Simulation summary

Pd2SnBi (Pmmn), (011) surface by r2SCAN+rVV10 => surface energy σ 1.1 J m-2
cadmium cobaltite (Fd$\bar{3}$m), (210)-oriented surface, non-spin-polarized by r2SCAN+U (remark: may be polar) => surface energy σ 2.1 J m-2
Al1 Na1 P2 S6 (P$\bar{3}$1c), (0001)-oriented surface by r2SCAN => surface energy σ 0.0 J m-2
Au2 Bi1 Ca3 (Pnma), (100)-oriented surface by r2SCAN+rVV10 => surface energy σ 0.8 J m-2
Cu1 Ho2 K1 Se4 (Cmcm), (011)-oriented surface by r2SCAN => surface energy σ 0.6 J m-2
Au1 Tc5 Zr6 (Immm), (100)-oriented surface by r2SCAN => surface energy σ 2.3 J m-2
pirquitasite (AZTS) (I$\bar{4}$), (123)-oriented surface by r2SCAN (remark: may be polar) => surface energy σ 0.5 J m-2
Ag1 Ba1 Ga6 (P4/mmm), (110)-oriented surface by r2SCAN => surface energy σ 0.8 J m-2
Nb1 O4 Sr2 (I4/mmm), (211)-oriented surface by r2SCAN => surface energy σ 1.0 J m-2
Cr3 Mo1 (Cmcm), (131)-oriented surface by r2SCAN => surface energy σ 3.0 J m-2
magnesium indium telluride (I$\bar{4}$), (103)-oriented surface by r2SCAN => surface energy σ 0.4 J m-2
B3 Cd4 Lu1 O10 (Cm), (001)-oriented surface by r2SCAN => surface energy σ 0.9 J m-2